Simulation summary

1. hydroxylated m-ZrO2(-111) (4.5 bridging OH nm⁻²), reaction O-H* + Zr(MeCp)2Me(OMe) → O-Zr(MeCp)2(OMe)* + CH4 (first ligand exchange), 1.33 nm² cell: r2SCAN+rVV10 (remark: not checked against measurements; includes a rearrangement of the surface) ΔE_ads of the pre-reaction complex (negative when bound) -1.80 eV
2. Hf (P63/mmc, No. 194), vacancy-mediated Mo diffusion, on Hf's site, paired with a vacancy of Hf: r²SCAN (remark: this method missed its lab check on differences between solutes) activation energy of diffusion with equilibrium vacancies 3.04 eV, extrinsic diffusion activation energy (fixed vacancy concentration) 0.52 eV
3. freestanding ZrO2 membrane with (001) faces and 6 cation layers, derived from the monoclinic P21/c polymorph, 2×1 cell, bare, doped with 2 Y for Zr and 1 O vacancy per 54 Å² cell, dopants in the outermost cation layer: r2SCAN+rVV10 (remark: not checked against measurements) average bond-vector change from doping in cation layer 1, counting from the doped side 0.66 angstrom, average bond-vector change from doping in cation layer 2, counting from the doped side 0.29 angstrom, average bond-vector change from doping in cation layer 3, counting from the doped side 0.14 angstrom, average bond-vector change from doping in cation layer 4, counting from the doped side 0.07 angstrom, average bond-vector change from doping in cation layer 5, counting from the doped side 0.05 angstrom, average bond-vector change from doping in cation layer 6, counting from the doped side 0.04 angstrom
4. non-crystalline Ga-Zn oxide of metal composition Ga:Zn = 5:1, O atom (of those within 4 Å) whose 1s level changes most at an O vacancy (charge +2): LAK with a full core hole on r2SCAN geometries (remark: such values missed their lab check; a learned potential made the glass; some sites include a lasting rearrangement of the glass) standard deviation (1σ) of the O K-edge absorption centroid shift over 35 sites 0.32 eV, O K-edge absorption centroid shift relative to the same atom without the defect, averaged over the 6 sites coordinated by 2 Ga and 1 Zn -0.02 eV, centroid shift of the O K-edge X-ray absorption, same atom with versus without the defect, mean over 20 sites bonded to 3 Ga -0.18 eV, O K-edge absorption centroid shift relative to the same atom without the defect, averaged over the 5 sites coordinated by 3 Ga and 1 Zn -0.07 eV
5. gas-phase ligand exchange Ir(Me-amd)(CO)2 + SiH2Cl2 → IrCl(CO)2 + SiH2ClN(C(CH3)(NCH3))(CH3), Me-amd: N,N'-dimethylacetamidinate: ωB97M-V//ωB97X-D3(BJ) (remark: not checked against measurements) ΔH_rxn at 298 K 81.9 kJ/mol, reaction Gibbs energy ΔrG at 100 °C and 1 bar 76.8 kJ/mol, reaction Gibbs energy ΔrG at 200 °C and 1 bar 74.9 kJ/mol, reaction Gibbs energy ΔrG at 300 °C and 1 bar 73.0 kJ/mol, reaction Gibbs energy ΔrG at 400 °C and 1 bar 71.0 kJ/mol
6. OH/H-terminated Si(100)-(2×1) (one of each per dimer, all OH on the same side of the dimer row), C atom (in a molecule with no bond to the surface; bonded to 3 H and N; one of 2 alike) of intact adsorbed 1,3-dimethylimidazol-2-ylidene, coverage 0.85 per nm²: HSE06 ΔSCF on r2SCAN+rVV10 geometries (remark: not checked against measurements; the surface is metastable, as it has a lower form; at best metastable, as a reacted form is lower) core-level C 1s binding-energy shift (relative to C bonded to 3 H and N in gaseous IMe) -0.26 eV
7. InGaZnO4 (P2/m, No. 10), Au replacing Ga, Ga and Zn ordered in rows, charge -1, spin 1/2, about Cs symmetry, nucleus: O with 1 Ga at 1.82 Å, 2 Zn at 1.92 to 2.12 Å and 1 Au at 2.26 Å, 2.26 Å from the atom with the most spin, mean of 2 alike: PBEsol on HSE06 geometries isotropic part of the ¹⁷O hyperfine tensor -48.3 MHz, ¹⁷O anisotropic HFCC A_aniso (A∥ = A_iso + 2A_aniso) -16.4 MHz, ¹⁷O quadrupolar coupling constant CQ 3.10 MHz, atomic spin population (Voronoi partitioning) 0.104 electrons
8. Pt (Fm-3m, No. 225), tin replacing platinum at the 60-degree (1/2)⟨110⟩ dislocation, Burgers vector 1/2⟨110⟩, line along ⟨110⟩, glide plane (111), one defect per 8.3 Å of line: r2SCAN on PBEsol geometries (remark: this method missed its lab check in other metals) defect–dislocation interaction energy, with attraction counted as positive 0.48 eV
9. SiH2Cl adsorbed on Si-terminated tetragonal MoSi2(112) precovered with 16.9 F per nm², 1.24 nm² cell: rev-vdW-DF2 (remark: this method missed its lab check on clean surfaces; the surface itself rearranges; the layer rearranges into a higher form than its reference, and a lower one may exist; the layer has a lower arrangement that the search missed; may include a further rebuilding of the surface) formation energy taking SiH4(g), HCl(g) and H2(g) as reference states -0.02 eV
10. Ti2AlC (P63/mmc), (11-20) surface, MAX-phase structure, 12.2 Å slab, relaxed in the 1×1 cell, cut between atomic planes 1.53 Å apart, with Ti, Al and C outermost on both sides, for the Ti atom 1.51 Å below the outermost atom: r²SCAN (remark: may depend on the slab's thickness; r2SCAN probably overstates the clean faces' magnetism) outward displacement from the ideal bulk position -0.01 angstrom, in-plane displacement from the bulk position 0.01 angstrom, partial charge from Bader analysis 1.40 e, shortest Ti-C interatomic distance 2.063 angstrom, atomic moment μat 0.00 μB
11. In2O3 with an amorphous structure, In atom (neighbours O at 2.10, 2.12, 2.16 and 2.21 Å; H at 1.90 Å; nearest metal In at 3.28 Å; 1.9 Å from the defect) at interstitial H (charge -1; as H on metal; nearest metals In at 1.9 Å, In at 2.0 Å, In at 2.8 Å, In at 3.0 Å and In at 3.3 Å): HSE06 on r2SCAN geometries (remark: such values missed their lab check, which had only other elements; a learned potential made the glass; usually not the lowest form at this charge; the sign means little, as η is near 1) ¹¹⁵In quadrupolar coupling constant C_Q 179 MHz, EFG tensor asymmetry 0.99
12. a 6-atom Ti cluster on monolayer MoTe2, lowest form found, unreacted with the surface: GGA-PBEsol (remark: the same calculation in r2SCAN+rVV10 missed its lab check; the program warned about an electronic state) single-atom removal energy, referenced to an isolated adatom on the surface 2.21 eV
13. zinc-blende GaAs (F-43m, No. 216), interstitial Mo, in its lowest form at each charge: r²SCAN (2+/+) charge transition level above the VBM 0.17 eV, pressure coefficient of the energy separation from the VBM up to the (+2/+1) level -23 meV/GPa, ∂(E_CBM − ε(+2/+1))/∂P 133 meV/GPa
14. NiSi (Pnma), Rh migration by the vacancy mechanism, starting from Rh on Si's site and a vacancy of Si, whose lowest pair has Rh moved to Ni's site, axes b < a < c: optB86b-vdW on r2SCAN geometries (remark: not checked against measurements; may not be converged with the cell's size; the host rearranges differently round the pair and the lone vacancy) impurity–vacancy binding energy (positive if attractive) 0.54 eV
15. NO adsorbed on the Ru(0001) surface precovered with 9.8 × 10^14 CO/cm², 1.02 nm² cell: r2SCAN+rVV10//rev-vdW-DF2 (remark: the same calculation in rev-vdW-DF2 missed its lab check on clean surfaces) adsorption energy, with more negative values meaning stronger binding -2.52 eV, E_ads − E_ads(clean surface), positive if weaker 0.37 eV
16. amorphous solid Ta36Si54C10, melt-quenched: GGA-PBEsol (remark: some light atoms bonded to each other; a learned potential made the glass) DOS at the Fermi level 0.42 states/(eV atom)
17. OH-terminated α-cristobalite SiO2(101) with 4.9 single Si-OH groups per nm², band of the Hf-Cl stretch of Cl bonded to Hf (one mode per cell) at the reacting site after the step O-HfCl3* + NH3 → O-HfCl2(NH2)* + HCl (earlier: HfCl4 binds at O-H and loses Cl as HCl), 1.6 nm² cell: GGA-PBEsol (remark: not checked against measurements; another conformer than in r2SCAN+rVV10; the product may have lower forms; less sure, as it couples to atoms that were held) absolute IR intensity A per cell (E-field perpendicular to the surface) 12 km/mol
18. α-Al2O3 (R-3c, No. 167), interstitial C, charge -2: r²SCAN d(C–Al) for the 4th nearest Al atom 1.98 angstrom, spring constant along the line from carbon to the 4th closest aluminum atom 6.9 eV/Å²
19. reaction MoO2(acac)2* → MoO2(acac)* + acac* on Mo(110) precovered with 9.1 O per nm², 1.75 nm² cell, acac: acetylacetonate: harmonic transition-state theory on r2SCAN+rVV10//rev-vdW-DF2 (remark: the same calculation in rev-vdW-DF2 missed its lab check on clean surfaces' barriers; the barrier may be too high, as the path starts above the reactants' lowest state; DFT didn't follow the whole path; may be too fast, as any rise to the separated fragments isn't counted) log10 kf(200 °C) in s⁻¹ 1.5, log10 kf(300 °C) in s⁻¹ 3.8, log10 kf(400 °C) in s⁻¹ 5.4, log10 of the reactive sticking coefficient at 300 °C, neglecting site blocking by the layer 0.0
20. Ti(CH3)Cl3 adsorbed on the Si-terminated (111) face of C54-type TiSi2 after preadsorption of 5.9 I atoms per nm², 1.36 nm² cell: optB88-vdW//rev-vdW-DF2 (remark: the layer has a lower arrangement that the search missed; a rough estimate, and no saddle; the path's top lies elsewhere) energy barrier for the molecule to penetrate the adlayer, relative to the gas phase 0.57 eV
21. monoclinic HfO2, interstitial Ir, charge 0, spin 1/2, about C1 symmetry, nucleus: Ir with 4 O at 2.07 to 2.47 Å and 4 Hf at 2.51 to 2.83 Å, part of the defect and with the most spin: HSE06 (remark: transition-metal guests' couplings missed their lab check; this charge is never the stable one; much of the isotropic part may be the PAW potential's error; the PAW potential made test molecules' isotropic parts too large; the orbital term is left out, and may be large; the isotropic part lacks core polarization; in a test radical the isotropic part was over 25% off the all-electron value) isotropic ¹⁹³Ir hyperfine coupling a 204 MHz
22. reaction Co(iPr-dad)2* → Co(CH3CH(CH3)NCHCNCH(CH3)CH3)(iPr-dad)* + H* on Co/Si-terminated CoSi(100) precovered with 3.8 I per nm², 1.56 nm² cell, iPr-dad: 1,4-diisopropyl-1,4-diazabutadiene: optB88-vdW//rev-vdW-DF2 (remark: the same calculation in rev-vdW-DF2 missed its lab check on clean surfaces' barriers; the search may have missed a lower arrangement of the layer; it binds differently on the clean surface) transition-state energy relative to that on the clean surface, both referenced to the gas phase -0.31 eV
23. NH2- and NH-bearing amorphous Si3N4 in reconstructed form, with HCl added at 0.9 per nm², recoil ejection of SiCl from the surface, kick along the outward normal to the group SiCl as a whole, which has 3 Si-N bonds to the surface and whose Si lies 2.31 Å below the highest atom, 1.16 nm² cell at 0 K: PBEsol on r2SCAN geometries (remark: not checked against measurements; a learned potential made the glass) neutral SiCl removal energy at frozen geometry 12.57 eV
24. gaseous MnCp(CO)(CNMe), name: carbonyl(cyclopentadienyl)(methyl isocyanide)manganese: ωB97M-V//ωB97X-D3(BJ) (remark: a ground state's spin is unsure) Mn 3d contribution to the orbital from which the electron is removed in vertical ionisation 76 %, C 2p contribution to the orbital from which the electron is removed in vertical ionisation 14 %, O 2p contribution to the orbital from which the electron is removed in vertical ionisation 8 %, √⟨r²⟩ of the orbital emptied upon vertical ionization 1.4 angstrom